DFT results

We ran r²SCAN+rVV10//rev-vdW-DF2 on OH adsorbed on CsCl-type RuSi(110), Ru/Si termination, O precoverage 13.4 nm⁻² (0.97 nm² cell) (remark: the same calculation in rev-vdW-DF2 missed its lab check on clean surfaces; the surface itself rearranges; the layer rearranges into a lower form than its reference; may include a further rebuilding of the surface) and found that its formation energy ΔE$_f$ with respect to gaseous H$_2$O and H$_2$ is -0.85 eV and its change in adsorption energy relative to the clean surface (positive = weaker binding) is -0.44 eV.
When a vacant Ge site near the interface between a SiO$_2$ layer and the underlying Si$_{0.75}$Ge$_{0.25}$(110) held at the in-plane lattice constant of Si (2.9 Å into the Si0.75Ge0.25 from interface 1, at a site bonded to 1 Ge + 3 Si, Fermi level at the VBM of Si0.75Ge0.25, against Ge) is calculated with HISS (remark: one site in one model; the defect moves or rebonds away from this site; not converged with the cell's size; not checked against measurements), the ΔH$_f$ (q = +2) is 4.14 eV and the ΔH$_f$ (q = -3) is 7.50 eV.
When interstitial O near the interface of Al2SiO5 on GaN(0001) (0.0 Å into the amorphous Al2SiO5 from interface 2, the N face, (000-1), of GaN against Al2SiO5, bonded to 1 Al + 3 Ga at charge +2, bonded to 1 Ga + 2 Si at charge -2, Fermi level at the VBM of GaN, against O2 molecules) is calculated with r2SCAN (remark: one site in one model; its depth differs with its charge; not checked against measurements), the ΔH$_f$ (q = +1) is -0.01 eV.
When CHCCHCHCO adsorbed on Pt(111) is calculated with RPBE//rev-vdW-DF2 (remark: the same calculation in rev-vdW-DF2 missed its lab check), the ΔE$_{form}$ with CH$_4$, H$_2$O and H$_2$ gases as the energy reference is 7.56 eV.
When HCOO* on PhEt-covered Ru(10-15) (1.8 PhEt nm⁻²) (1.69 nm² cell, PhEt: ethylbenzene) is calculated with optB88-vdW//rev-vdW-DF2 (remark: the same calculation in rev-vdW-DF2 missed its lab check on clean surfaces), the ΔE$_{form}$ with H$_2$O, CH$_4$ and H$_2$ gases as the energy reference is -0.32 eV.
We ran HSE06 on a Ga vacancy near the SiO$_2$ interface on both polar faces of Al$_{0.25}$Ga$_{0.75}$N (0.8 Å into the Al0.25Ga0.75N from interface 1, the metal face, (0001), of Al0.25Ga0.75N against SiO2, at a site bonded to 3 N + 1 O, Fermi level at the VBM of Al0.25Ga0.75N, against α-Ga) (remark: one site in one model; the defect moves or rebonds away from this site; includes a wider rearrangement of the stack; not converged with the cell's size; a hybrid's energy for a metal is a doubtful reference; not checked against measurements) and found that its ΔH$_f$ (q = +4) is 0.74 eV and its ΔH$_f$ (q = +3) is 0.46 eV.
We ran optB88-vdW//rev-vdW-DF2 on COOH adsorbed on PF$_3$-precovered Rh(111) with 3.0 PF$_3$ per nm² (1.01 nm² cell) (remark: the same calculation in rev-vdW-DF2 missed its lab check on clean surfaces) and found that its ΔE$_{form}$ with H$_2$O, CH$_4$ and H$_2$ gases as the energy reference is 0.99 eV and its change in adsorption energy relative to the clean surface (positive = weaker binding) is -0.10 eV.
We ran optB88-vdW//rev-vdW-DF2 on CH$_2$OH adsorbed on C$_6$H$_6$-precovered Mo(321) with 1.2 C$_6$H$_6$ per nm² (1.67 nm² cell) (remark: the same calculation in rev-vdW-DF2 missed its lab check on clean surfaces) and found that its ΔE$_{form}$ with CH$_4$, H$_2$O and H$_2$ gases as the energy reference is 0.36 eV.
We ran DD-PBE0 on V_O in amorphous In-W-O (In:W = 5:1 at. ratio) (mean over sites, Fermi level at the conduction band minimum, against ½O2) (remark: a learned potential made the glass; not checked against measurements; single trapped electrons weren't searched, and may be lower in hybrids; at some sites another trap is over 1 eV lower) and found that its charged-state formation energy (q = 0) is 3.55 eV.
We ran r²SCAN+rVV10//rev-vdW-DF2 on Rh(PF$_3$)$_2$ adsorbed on Si-terminated MnP-type RhSi(011) (axes b < a < c) precovered with 12.6 Si per nm² (1.58 nm² cell) (remark: the same calculation in rev-vdW-DF2 missed its lab check on clean surfaces; the search may have missed a lower arrangement of the layer) and found that its reaction energy to form it from solid rhodium and gaseous HF, PH$_3$ and H$_2$ is -6.16 eV and its change in adsorption energy relative to the clean surface (positive = weaker binding) is 0.23 eV.
When substitutional N on an O site near the amorphous Al$_2$O$_3$/amorphous InGaZnO$_4$ interface (1.8 Å into the amorphous InGaZnO4 from interface 2, at a site bonded to 2 In + 2 Zn, Fermi level at the VBM of amorphous InGaZnO4, against N2 molecules and O2 molecules) is calculated with HSE06 (remark: one site in one model; not checked against measurements), the ΔH$_f$ (q = +1) is 3.30 eV, the ΔH$_f$ (q = 0) is 4.90 eV and the ΔH$_f$ (q = -1) is 6.51 eV.
When adsorbed CH$_2$C(CH$_2$)NC on the Ni-terminated δ-phase Ni$_2$Si(100) slab (lattice parameters b < a < c) with a preadsorbed Si coverage of 7.6 nm⁻² (1.05 nm² cell) is calculated with rev-vdW-DF2 (remark: this method missed its lab check on clean surfaces), the ΔE$_{form}$ with CH$_4$, NH$_3$ and H$_2$ gases as the energy reference is 5.13 eV and the change in adsorption energy relative to the clean surface (positive = weaker binding) is 0.30 eV.
When CH$_3$CH(CH$_3$)NCCH$_3$ on θ-CuAl$_2$(101), Al/Cu termination is calculated with rev-vdW-DF2 (remark: this method missed its lab check), the ΔE$_{form}$ with CH$_4$, NH$_3$ and H$_2$ gases as the energy reference is 3.54 eV.
We ran r²SCAN+rVV10//rev-vdW-DF2 on SiH$_2$I adsorbed on Co-precovered (5.4 nm⁻²) Si-terminated CoSi$_2$(111) (1.12 nm² cell) (remark: the same calculation in rev-vdW-DF2 missed its lab check on clean surfaces; may include the slab's own magnetism) and found that its ΔE$_{form}$ with SiH$_4$, HI and H$_2$ gases as the energy reference is -3.71 eV and its change in adsorption energy relative to the clean surface (positive = weaker binding) is -1.76 eV.
We ran HSE06 on a Si vacancy near the interface of SiO2 on relaxed Si0.25Ge0.75(001) (8.0 Å into the Si0.25Ge0.75 from interface 1, at a site bonded to 3 Ge + 1 Si, Fermi level at the VBM of Si0.25Ge0.75, against Si) (remark: one site in one model; includes a wider rearrangement of the stack; not converged with the cell's size; not checked against measurements) and found that its ΔH$_f$ (q = 0) is 3.26 eV, its ΔH$_f$ (q = -1) is 3.44 eV, its ΔH$_f$ (q = -2) is 3.80 eV and its ΔH$_f$ (q = -3) is 4.65 eV.
We ran r2SCAN on phosphorus occupying an indium lattice site near the interface of Al$_2$O$_3$ on In-terminated InP(001) (0.4 Å into the InP from interface 1, the upper cation-terminated (001) face of InP against Al2O3, at a site bonded to 3 O + 2 P, Fermi level at the VBM of InP, against black P and tetragonal In) (remark: one site in one model; not checked against measurements) and found that its ΔH$_f$ (q = +1) is 1.78 eV, its ΔH$_f$ (q = -1) is 3.71 eV and its ΔH$_f$ (q = -2) is 4.96 eV.
When vacant O site near the junction of HfSiO$_4$ with the (001) surface of Si (4.0 Å into the amorphous HfSiO4 from interface 1, the upper (001) face of Si against HfSiO4, at a site bonded to 2 Hf + 1 Si, Fermi level at the VBM of Si, against O2 molecules) is calculated with HISS (remark: one site in one model; not checked against measurements), the ΔH$_f$ (q = +1) is 5.02 eV and the ΔH$_f$ (q = 0) is 6.21 eV.
We ran HISS on H interstitial close to the Ge(111)/GeO$_2$ interface (2.9 Å into the Ge from interface 1, bonded to 1 Ge at charge +1, bonded to 1 Ge at charge -1, Fermi level at the VBM of Ge, against H2 molecules) (remark: one site in one model; its depth differs with its charge; not checked against measurements) and found that its ΔH$_f$ (q = +1) is 0.81 eV.
We ran HSE06 on hydrogen interstitial (H_i) in amorphous In-Mg oxide with In:Mg = 5:1 (mean over 5 sites with 1 In + 2 Mg around the hydroxyl's O, Fermi level at the conduction band minimum, against ½H2) (remark: a learned potential made the glass; not checked against measurements) and found that its charged-state formation energy (q = +1) is -1.20 eV.
We ran HISS on V_O near the a-SiO$_2$/β-Ga$_2$O$_3$(-201) interface (0.4 Å into the amorphous SiO2 from interface 2, at a site bonded to 2 Ga + 1 Si, Fermi level at the VBM of β-Ga2O3, against O2 molecules) (remark: one site in one model; not checked against measurements) and found that its ΔH$_f$ (q = +2) is -3.70 eV, its ΔH$_f$ (q = +1) is 0.50 eV and its ΔH$_f$ (q = 0) is 4.99 eV.
We ran HSE06 on interstitial In near the interface of amorphous HfO2 on amorphous In3GaZn2O8 (6.2 Å into the amorphous In3GaZn2O8 from interface 2, bonded to 6 O at charge +3, Fermi level at the VBM of amorphous In3GaZn2O8, against tetragonal In) (remark: one site in one model; includes a wider rearrangement of the stack; the defect moves or rebonds away from this site; not converged with the cell's size; a hybrid's energy for a metal is a doubtful reference; not checked against measurements) and found that its ΔH$_f$ (q = +3) is -6.86 eV.
When Cu(C$_2$H$_4$) on η2-CuAl(001) with mixed Al/Cu termination (cell axes ordered b < c < a) is calculated with rev-vdW-DF2 (remark: this method missed its lab check), the formation energy (reference species: Cu(s), CH$_4$(g), H$_2$(g)) is 1.70 eV.
When interstitial hydrogen close to the interface of amorphous Al$_2$O$_3$ with the (001) face of In$_2$O$_3$ in the bixbyite structure (4.9 Å into the amorphous Al2O3 from interface 2, bonded to 1 O at charge +1, bonded to 2 Al at charge -1, Fermi level at the VBM of bixbyite In2O3, against H2 molecules) is calculated with r2SCAN (remark: one site in one model; its depth differs with its charge; not checked against measurements), the ΔH$_f$ (q = -1) is 3.94 eV.
When SiHCl2 adsorbed on Si-terminated TaSi2(10-12) precovered with 7.9 CH3 per nm² (1.53 nm² cell) is calculated with r²SCAN+rVV10//rev-vdW-DF2 (remark: the same calculation in rev-vdW-DF2 missed its lab check on clean surfaces; the surface itself rearranges; the layer rearranges into a higher form than its reference, and a lower one may exist; an adsorbed state may be short-lived; the layer has a lower arrangement that the search missed), the ΔE$_{form}$ with HCl, SiH$_4$ and H$_2$ gases as the energy reference is -1.79 eV and the change in adsorption energy relative to the clean surface (positive = weaker binding) is 0.78 eV.